Computed values

Within PET-MAD-S 1.6 (machine-learned potential), rhombohedral AuPd<sub>2</sub>Ca<sub>4</sub> (0001) (space group R-3m) (8.1 Å film) is found to have a surface energy σ of 0.53 J/m2.
Sn substituting for Sb in BaSrSbI (space group R3m) (1 in 7) was studied in DFT (PBEsol), where its M<sub>tot</sub> per cell equals 1 μ_B and its largest local magnetic moment (spin contribution) equals 0.167 μ_B.
A neutral Pd-on-Ti antisite (site 1 of 2) in Ti2Pt3Pd3 (space group P63/mmc) (48-atom cell, from the pure elements) was studied in hybrid DFT (HSE06) (remark: doubtful: it includes the strain energy of another functional's geometry), where its ΔE<sub>f</sub> equals 3.69 eV.
Within MACE-MPA-0+D3(BJ) (machine-learned potential), a Sn<sub>In</sub> center (site 2 of 3) in monoclinic GaIn<sub>5</sub>N<sub>6</sub> (space group P2) (1 in 10) is found to have an energy of substitution of 0.25 eV.
Within HLE16, a neutral Ba vacancy (next to 5 F and 4 O) in Ba2CrO3F (space group P4/nmm) (28-atom cell) is found to have a calculated highest occupied to lowest unoccupied eigenvalue gap of 0.000 eV.
A Pb<sub>Ga</sub> center (next to 3 As and 1 P) in orthorhombic Ga<sub>7</sub>P<sub>4</sub>As<sub>3</sub> (space group Imm2) (1 in 14) was studied in hybrid DFT (HSE06) (remark: doubtful: it includes the strain energy of another functional's geometry), where its energy of substitution equals 2.38 eV.
Within DFT (r2SCAN), a neutral B<sub>i</sub> center in hexagonal Al<sub>3</sub>CoHf<sub>2</sub> (space group P6<sub>3</sub>/mmc) (36-atom cell) is found to have a density of states N(E) averaged over approximately E<sub>F</sub> ± 0.4 eV of 0.562 states/eV per atom, a spin polarisation near the Fermi level of 4.11 %, a M<sub>tot</sub> per cell of 8.836 μ_B and a largest local magnetic moment (spin contribution) of 1.211 μ_B.
Within hybrid DFT (HSE06), a (010) slab of monoclinic sodium cyanamide (Na<sub>2</sub>CN<sub>2</sub>) (space group C2/m) (4.9 Å film) is found to have a mean nearest-neighbour (NN) spacing of 1.682 Å, a slab thickness between the outermost nuclei of 2.533 Å and a smallest interatomic separation of 1.231 Å.
A neutral O vacancy (site 2 of 4) in Al2TaNbO8 (space group C2) (24-atom cell, from the pure elements) was studied in DFT (PBEsol), where its ΔE<sub>f</sub> equals 5.42 eV.
tetragonal ZnMg<sub>2</sub>N<sub>2</sub> (110) (space group I4/mmm) (11.1 Å film) was studied in DFT (r2SCAN), where its E<sub>vac</sub> − E<sub>VBM</sub> equals 4.46 eV.
Within MACE-MPA-0 (machine-learned potential), a neutral Au<sub>i</sub> center in tetragonal Ga<sub>3</sub>AuPd<sub>4</sub>Sr<sub>2</sub> (space group P-4m2) (30-atom cell, from the pure elements) (remark: doubtful: a label or description may not fit the structure that was computed) is found to have a ΔE<sub>f</sub> of 0.24 eV.
Within hybrid DFT (HSE06), a Be<sub>O</sub> center in tetragonal barium peroxide (space group I4/mmm) (1 in 32) (remark: doubtful: it includes the strain energy of another functional's geometry) is found to have an energy of substitution of 2.78 eV.
Within DFT (PBEsol), tetragonal CdMgSSe (110) (space group P4/mmm) (8.2 Å film) is found to have a density of states N(E) averaged over approximately E<sub>F</sub> ± 0.2 eV of 0.057 states/eV per atom.
A Ge<sub>Pb</sub> center (next to 5 S and 1 Se) in triclinic SnPb<sub>7</sub>S<sub>6</sub>Se<sub>2</sub> (space group P-1) (1 in 14) was studied in HISS+SOC (remark: doubtful: the cells may differ in a second way, such as a distortion that only some of them made, so their differences needn't come from the stated change), where its calculated largest eigenvalue gap in the neighborhood of the Fermi level equals 1.197 eV and its calculated highest occupied to lowest unoccupied eigenvalue gap equals 1.197 eV.
hexagonal AgPd (11-20) (space group P-6m2) (4.2 Å film) was studied in PET-MAD-S 1.6 (machine-learned potential), where its surface energy σ equals 1.44 J/m2.
Within hybrid DFT (HSE06), an In<sub>Si</sub> center in trigonal ZrHf<sub>2</sub>SiC<sub>4</sub> (space group P3m1) (1 in 4) is found to have a calculated largest eigenvalue gap in the neighborhood of the Fermi level of 1.199 eV, a calculated highest occupied to lowest unoccupied eigenvalue gap of 0.067 eV, a M<sub>tot</sub> per cell of 1 μ_B and a largest local magnetic moment (spin contribution) of 0.189 μ_B.